DFT results

Calculations on α-LiAlO2 [R-3m] with PBEsol yield a wavenumber of the lowest-lying optical phonon at the Brillouin zone centre (negative if imaginary) of 256.7 cm^-1. With PET-OMat-S (machine-learned potential), we obtain for Fe9Ga2Ge [I4/mmm] a wavenumber of the lowest-lying optical phonon at the Brillouin zone centre (negative if imaginary) of 92.49 cm^-1. Calculations on tetragonal Cr1 O6 W1 [P4/mbm] with PET-OMAD-S (machine-learned potential) yield a wavenumber of the lowest-lying optical phonon at the Brillouin zone centre (negative if imaginary) of -461.6 cm^-1. With SevenNet-l3i5 (machine-learned potential), we obtain for rock-salt ZrN [Fm-3m] (-2.4% uniaxial strain along [001]) a wavenumber of the lowest-lying optical phonon at the Brillouin zone centre (negative if imaginary) of 450.9 cm^-1. Calculations on cubic Ba1 Hf2 O6 Sr1 [Fm$\bar{3}$m] with PBE yield a wavenumber of the lowest-lying optical phonon at the Brillouin zone centre (negative if imaginary) of -119.8 cm^-1. Calculations on orthorhombic O6 Pb1 Sr1 Zr2 [Pmm2] with MACE-MPA-0 (machine-learned potential) yield a wavenumber of the lowest-lying optical phonon at the Brillouin zone centre (negative if imaginary) of 50.22 cm^-1. Calculations on 1T-titanium diselenide [P$\bar{3}$m1] (at 3 GPa) with r²SCAN+D3(BJ) yield a wavenumber of the lowest-lying optical phonon at the Brillouin zone centre (negative if imaginary) of 151.3 cm^-1. Calculations on trigonal Bi1 Co1 In1 Ni2 [P3m1] with SevenNet-0 (machine-learned potential) (remark: doubtful: it relaxed to a cell whose proportions differ from the given one's by over 8%) yield a wavenumber of the lowest-lying optical phonon at the Brillouin zone centre (negative if imaginary) of 59.62 cm^-1. With MACE-MPA-0 (machine-learned potential), we obtain for La2RuAl8 [P4/mmm] a wavenumber of the lowest-lying optical phonon at the Brillouin zone centre (negative if imaginary) of 92.44 cm^-1. With optB88-vdW, we obtain for monoclinic As1 P1 Te3 [C2/m] a wavenumber of the lowest-lying optical phonon at the Brillouin zone centre (negative if imaginary) of 38.42 cm^-1. Calculations on monoclinic B1 In5 N6 [Cm] with GFN1-xTB (tight binding) yield a wavenumber of the lowest-lying optical phonon at the Brillouin zone centre (negative if imaginary) of -516.9 cm^-1. Calculations on trigonal Cd1 H2 Pb1 Sn1 [P3m1] with MACE-MPA-0 (machine-learned potential) yield a wavenumber of the lowest-lying optical phonon at the Brillouin zone centre (negative if imaginary) of -271.4 cm^-1. With PBEsol, we obtain for GaInAl2N4 [P2/m] a wavenumber of the lowest-lying optical phonon at the Brillouin zone centre (negative if imaginary) of 131.9 cm^-1. Calculations on alpha-titanium (biaxially strained by -1% in the (0001) plane) with PBEsol yield a wavenumber of the lowest-lying optical phonon at the Brillouin zone centre (negative if imaginary) of 119.8 cm^-1. Calculations on Ti2Pt3S2Se8 [P-3m1] with GFN1-xTB (tight binding) yield a wavenumber of the lowest-lying optical phonon at the Brillouin zone centre (negative if imaginary) of -72.50 cm^-1. With PBEsol, we obtain for trigonal Al5 As3 Ga1 P3 [P3m1] (biaxially strained by +1% in the (0001) plane) a wavenumber of the lowest-lying optical phonon at the Brillouin zone centre (negative if imaginary) of 48.57 cm^-1, an average ε$_{∞}$ of 9.435 and a mean long-wavelength refractive index of 3.072.